Computed values

* TiAlO3 (R-3): r²SCAN net spin moment 0.20 Bohr magnetons per atom
* CsNdS2 (P6_3/mmc), external pressure of 3 GPa: PBEsol+SOC maximum atom-resolved spin moment 2.851 μ_B, maximum magnitude of the site-projected orbital moment 1.896 μ_B
* Ca4GeS5 (I4), fixed Ca4GeSe5 cell: HISS+SOC calculated direct band gap 3.987 eV
* RuAsTe (P2_1/c), shear strain of +5.4% between the [100] and [010] directions: GGA-PBEsol (remark: without LO-TO splitting) ω_max(Γ) 314 cm-1